AlGe2P [R3m] was studied in r²SCAN, where its bulk modulus equals 79 GPa.
Within r²SCAN, Al [Fm-3m] is found to have a bulk modulus of 93 GPa. In experiments on Al (Fm-3m), the bulk modulus is 72 GPa (approximate value).
YTiNbO6 [P21/c] was studied in r²SCAN, where its bulk modulus equals 165 GPa.
ThHfZr4Ge2O16 [P2] was studied in r²SCAN, where its bulk modulus equals 195 GPa.
HfTa5N3 [Cm] was studied in r²SCAN, where its bulk modulus equals 283 GPa.
Within r²SCAN, Cu2HgGeTeS3 [Cm] is found to have a bulk modulus of 67 GPa.
Within r²SCAN, L11 CoPt [R-3m] is found to have a bulk modulus of 235 GPa.
Within r2SCAN+U, CsHf2V3O12 [R-3c] is found to have a bulk modulus of 89 GPa.
Within r²SCAN, La3B15H2 [I4/mmm] is found to have a bulk modulus of 145 GPa.
Within r²SCAN, ScW2C3 [P63/mmc] is found to have a bulk modulus of 307 GPa.
Ni2AlSi3 [I-42d] was studied in r²SCAN, where its bulk modulus equals 167 GPa.
Y2AgSi3 [P-6m2] was studied in r²SCAN, where its bulk modulus equals 94 GPa.
monoclinic WO2 [P21/c] was studied in r2SCAN+U, where its bulk modulus equals 243 GPa.
Within r²SCAN, ErNbRu2 [Fm-3m] is found to have a bulk modulus of 189 GPa.
Within r²SCAN, YCoC [P42/mmc] is found to have a bulk modulus of 135 GPa.
Within r2SCAN+rVV10, Ba3La2Ge2Se4 [P63/mmc] is found to have a bulk modulus of 52 GPa.
Within r²SCAN, Gd3O3N [P-31m] is found to have a bulk modulus of 119 GPa.
BaPt2Be2 [I4/mmm] was studied in r²SCAN, where its bulk modulus equals 70 GPa.
Within r2SCAN+rVV10, BeSeO4 [I-4] is found to have a bulk modulus of 36 GPa.
Within r²SCAN, FeCoPt2 [P4/mmm] is found to have a bulk modulus of 223 GPa.
Within r²SCAN, Al4GeAs2Se [P-42m] is found to have a bulk modulus of 69 GPa.
Within GGA-PBEsol, Hf4CN3 [Pmmm] is found to have a bulk modulus of 276 GPa.
CrGe2 [I4/mmm] was studied in r²SCAN, where its bulk modulus equals 61 GPa.
Within r²SCAN, Sc3GaO [Pm-3m] is found to have a bulk modulus of 113 GPa.
MoOs3B4 [P-6m2] was studied in r²SCAN, where its bulk modulus equals 349 GPa.
2H-TaTe2 was studied in r2SCAN+rVV10, where its bulk modulus equals 34 GPa.
LiIn4AlS8 [F-43m] was studied in r²SCAN, where its bulk modulus equals 68 GPa.
MgHfO3 [R3c] was studied in r²SCAN, where its bulk modulus equals 172 GPa.
Ba6PtTi2O11 [Immm] was studied in r2SCAN+rVV10, where its bulk modulus equals 118 GPa.
Within r2SCAN+U, LiFe2GaRh2O8 [P43212] is found to have a bulk modulus of 184 GPa.
Cu2SCl [R3m] was studied in r²SCAN, where its bulk modulus equals 62 GPa.
Li2TaO3 [Immm] was studied in r2SCAN+rVV10, where its bulk modulus equals 161 GPa.